{"compound": "Si3H8 on the Si-terminated (111) surface of CoSi2", "method": "rev-vdW-DF2", "remark": "an adsorbed state has a lower form, perhaps behind a barrier", "adsorption-induced change in zero-point energy [eV]": 0.02, "net QTAIM charge on the adsorbate [e]": -0.06, "work function change upon adsorption at one adsorbate per 1.12 nm² [eV]": -0.04, "highest harmonic wavenumber of the adsorbate [cm⁻¹]": 2147}
{"compound": "h-BN", "space_group": "P63/mmc", "system": "Ge on B's site", "method": "r2SCAN+rVV10 with HSE06 band edges", "remark": "the host's gap may be too narrow; this method missed its lab check", "ε(0/+1) − Ev [eV]": 2.75, "Ec − ε(0/+1) [eV]": 2.77, "ε(-1/0) − Ev [eV]": 3.18, "Ec − ε(-1/0) [eV]": 2.33}
{"compound": "a-InGaZnO (In:Ga:Zn = 4:1:1)", "system": "Zn atom (bonded to 3 O; 3.61 Å from the defect) at an O vacancy (charge +2; the missing O was bonded to 2 In and 2 Zn; nearest metals In at 2.0 Å, Zn at 2.4 Å, In at 2.7 Å, Zn at 2.8 Å and In at 3.4 Å)", "method": "r²SCAN", "remark": "not checked against measurements; a learned potential made the glass; includes a lasting rearrangement of the glass; without the cell's charged background, about 0.2 eV higher per unit of positive charge; with the core hole its sign may differ", "initial-state ΔBE(Zn 1s) vs. the Zn mean in the defect-free film [eV]": 0.73, "defect-induced initial-state shift in the Zn 1s binding energy of the same atom [eV]": 0.00}
{"compound": "gas-phase dissociation Si(nPr)F3⁺ → Si(nPr)F2⁺ + F", "method": "ωB97M-V//ωB97X-D3(BJ)", "remark": "not checked against measurements", "ΔE_diss(0 K) [eV]": 3.50}
{"compound": "amorphous InGaZnO4 of low density (4.75 g/cm³)", "system": "O atom (of those within 4 Å) whose 1s level changes most at interstitial H (charge -1)", "method": "LAK ΔSCF on r2SCAN geometries", "remark": "not checked against measurements; a learned potential made the glass; without the cell's charged background, about 0.2 eV higher per unit of positive charge; some sites aren't minima in HSE06; some sites include a lasting rearrangement of the glass; most sites probably have a lower form", "O 1s ⟨ΔEb⟩ over 32 sites (zero at the mean O binding energy of the film without defects) [eV]": -0.44, "O 1s core-level shift (CLS) from the mean O 1s BE of the defect-free film, minimum across 32 sites [eV]": -1.30, "O 1s binding energy minus its mean over O atoms in the defect-free film, highest of 32 sites [eV]": 0.69, "chemical shift of the O 1s binding energy with respect to its average in the defect-free film, averaged over the 3 O atoms bound to 2 Ga and 1 Zn [eV]": 0.06, "chemical shift of the O 1s binding energy with respect to its average in the defect-free film, averaged over the 3 O atoms bound to 2 In and 1 Ga [eV]": -0.52, "chemical shift of the O 1s binding energy with respect to its average in the defect-free film, averaged over the 3 O atoms bound to 2 In and 2 Ga [eV]": 0.18}
{"compound": "amorphous ternary oxide containing indium and gallium in a mole ratio of 1 to 1", "system": "O atom (bonded to 2 In and 2 Ga; 2.68 Å from the defect) at interstitial H (charge -1; as H on metal; nearest metals In at 1.8 Å, Ga at 2.3 Å, Ga at 2.9 Å, In at 3.0 Å and Ga at 3.2 Å)", "method": "HSE06 on r2SCAN geometries", "remark": "such values missed their lab check; a learned potential made the glass; usually not the lowest form at this charge", "C_Q(¹⁷O) [MHz]": 3.34}
{"compound": "amorphous SiO2 with 4.1×10¹⁴ OH/cm²", "system": "reaction O-H* + ZrCp(NMe2)3 → O-Zr(C5H5)(NMe2)2* + HNMe2 (with further changes of bonds; ZrCp(NMe2)3 = (cyclopentadienyl)tris(dimethylamido)zirconium), 1.45 nm² of surface per supercell", "method": "rev-vdW-DF2//r2SCAN+rVV10", "remark": "not checked against measurements; one patch of a glass that a learned potential made; the gaseous product is hardly bound there; the slab has a lower form", "reaction energy with the products still adsorbed, referenced to the separated reactants [eV]": -1.84}
{"compound": "CH2CO/Mo(111) adsorption system", "method": "rev-vdW-DF2", "remark": "this method missed its lab check on binding energies", "free energy of adsorption with harmonic vibrational contributions at 200 °C and 10 Pa [eV]": -1.35, "free energy of adsorption with harmonic vibrational contributions at 300 °C and 10 Pa [eV]": -1.09, "free energy of adsorption with harmonic vibrational contributions at 400 °C and 10 Pa [eV]": -0.82}
{"compound": "amorphous HfO2 with 6.7×10¹⁴ OH/cm²", "system": "inhibitor layer of hexamethyldisilazane (bound by SiMe3(NHSiMe3) + H* → SiC3H9* + SiC3H11N), 1.19 nm² of surface per supercell", "method": "rev-vdW-DF2//r2SCAN+rVV10", "remark": "r2SCAN+rVV10 missed its lab check on layers' densities and losses; one patch of a glass that a learned potential made; this layer may not form", "mean reaction energy of the molecules added between 0 and 0.8 per nm² [eV]": -0.74, "mean reaction energy of the molecules added between 0.8 and 1.7 per nm² [eV]": -0.77, "mean reaction energy of the molecules added between 1.7 and 2.5 per nm² [eV]": -0.48, "mean reaction energy of the molecules added between 2.5 and 3.3 per nm² [eV]": -0.17}
{"compound": "Si4O5N2 in the amorphous state", "system": "one Ne atom, deepest energy well in a single cell, centered 3.2 Å from the closest atom of the undisturbed matrix, with a closest contact of 3.20 Å between Ne and O", "method": "r2SCAN on r2SCAN+rVV10 geometries", "remark": "not checked against measurements; a learned potential made the glass", "incorporation energy relative to the isolated gas species (negative if bound) [eV]": -0.07}
{"compound": "the reaction CH3N* → CH3* + N* on Cu(111)", "method": "harmonic transition-state theory on RPBE//rev-vdW-DF2", "log10 k_fwd (s⁻¹) at 200 °C": -9.4, "log10 k_fwd (s⁻¹) at 300 °C": -5.4, "log10 k_fwd (s⁻¹) at 400 °C": -2.6, "log10 of the reverse rate constant in s⁻¹ at 300 °C, per site at unit coverages": 7.3}
{"compound": "β-Si3N4", "space_group": "P63/m", "system": "Cd on Si's site, net spin 1 μB at charge -1 and 0 μB at charge -2", "method": "HISS", "remark": "such values missed their lab check", "vertical optical emission energy, conduction band to defect, charge -1 before capture [eV]": 3.70, "vertical absorption energy for exciting an electron from the defect at charge -2 to the conduction band [eV]": 5.58, "vertical optical emission energy, defect to valence band, charge -2 before capture [eV]": 1.04, "optical ionization energy (vertical) for hole detrapping from charge -1 [eV]": 2.92}
{"compound": "otherwise clean Ge(001)-2×1", "system": "reaction SnCl3* → SnCl2* + Cl* (decomposition of an adsorbed fragment; the group's Cl moves to a surface Ge atom that is bonded to its site, and its Sn atom bonds to a surface Ge atom that is bonded to its site) at neighbouring atoms of two dimers in one row (Ge-SnCl3 and Ge-Cl), 2.56 nm² cell", "method": "HSE06-D3(BJ)//r2SCAN+rVV10", "remark": "r2SCAN+rVV10 missed its lab check on barriers; the initial surface has a lower form; the reference surface relaxed to a lower form; the saddle covers only part of the step; the saddle may be that of another motion; the surface rearranged as it relaxed", "activation energy [eV]": 0.07}
{"compound": "threefold-coordinated Si atom bonded to two N and one O, close to the Si2N2O/Si(001) interface", "system": "3.5 Å into the amorphous Si2N2O from interface 1, total charge 0, reaction: Si-H + HF → Si-F + H2", "method": "HSE06", "remark": "one path at one site in one model; the products have a lower arrangement; not checked against measurements", "ETS − EFS [eV]": 1.88, "reaction energy [eV]": -0.38}
{"compound": "pristine W(110)", "system": "reaction Hf(NMe2)4 → C8H23HfN4* + H* (by C-H scission; Hf(NMe2)4 = tetrakis(dimethylamido)hafnium), lateral cell area 1.13 nm², under 10 Pa of gas", "method": "transition-state theory on r2SCAN+rVV10", "remark": "this method missed its lab check on sticking probabilities", "common logarithm of the net per-site reaction rate in s⁻¹ at 150 °C, competition from other reactions ignored": 4.1, "common logarithm of the net per-site reaction rate in s⁻¹ at 250 °C, competition from other reactions ignored": 4.1, "common logarithm of the net per-site reaction rate in s⁻¹ at 350 °C, competition from other reactions ignored": 4.0, "common logarithm of the net per-site reaction rate in s⁻¹ at 450 °C, competition from other reactions ignored": 4.0}
{"compound": "unsupported 2-cation-layer (001) slab cleaved from ferroelectric o-Hf0.5Zr0.5O2 (Pca21)", "system": "c as the polar axis, Hf and Zr alternating plane by plane, 26 Å² slab cell with 1 × (F replacing O on its negative face plus F⁻ added on its positive face)", "method": "one-shot HSE06 on r2SCAN+rVV10 orbitals and geometries", "remark": "not checked against measurements; it may have no barrier to the lower form; rough, as the bare film leaves this phase; only metastable", "E(modified film + released H2O) − E(bare film + consumed HF), per pair of charges added to the faces [eV]": -1.170}